Calculated properties

Within HSE06, AlB2-type BaGa2 (remark: doubtful) is found to have an average Fermi velocity of 4.066 10⁵ m/s.
InGaNSb in P3m1 was studied in LDA (remark: doubtful), where its average Fermi velocity equals 3.976 10⁵ m/s.
HfSc2Cu in No. 123 was studied in WC (remark: doubtful), where its average Fermi velocity equals 2.699 10⁵ m/s.
Within LDA, CdBiSeS in R3m (remark: doubtful) is found to have an average Fermi velocity of 6.079 10⁵ m/s.
NbCu3 in No. 221 (cell parameters taken from NbRu3) was studied in r²SCAN, where its average Fermi velocity equals 3.242 10⁵ m/s and its spin polarisation of the electronic states near the Fermi level equals -24.78 %.
AuSnSb in No. 216 was studied in LDA, where its average Fermi velocity equals 6.992 10⁵ m/s.
Within vdW-DF2, Ta2MnIn in P4/mmm (remark: doubtful) is found to have an average Fermi velocity of 3.284 10⁵ m/s.
Within HSE06, alpha-Ti in P63/mmc (+2.25% shear strain between [0001] and [11-20]) is found to have an average Fermi velocity of 4.714 10⁵ m/s.
Within LDA, HfWB2 in Amm2 (remark: doubtful) is found to have an average Fermi velocity of 4.783 10⁵ m/s.
Ni2AuZn in No. 139 (biaxial ε∥ = -2.25%, (001) plane) was studied in LDA, where its average Fermi velocity equals 3.040 10⁵ m/s.
PbCdTe2 in No. 38 was studied in rev-vdW-DF2 (remark: doubtful), where its average Fermi velocity equals 3.411 10⁵ m/s.
Within LDA (VWN), In2Se in No. 164 (remark: doubtful) is found to have an average Fermi velocity of 7.503 10⁵ m/s.
Within r²SCAN, BaIr in No. 63 (remark: doubtful) is found to have an average Fermi velocity of 4.084 10⁵ m/s.
AgCu in P4/mmm was studied in PBEsol (remark: doubtful), where its average Fermi velocity equals 11.69 10⁵ m/s.
CaPt2Al in No. 123 was studied in HSE06 (remark: doubtful), where its average Fermi velocity equals 5.865 10⁵ m/s.
Within r²SCAN, YBi in Pm-3m (on the lattice of ScBi) (remark: doubtful) is found to have an average Fermi velocity of 3.480 10⁵ m/s.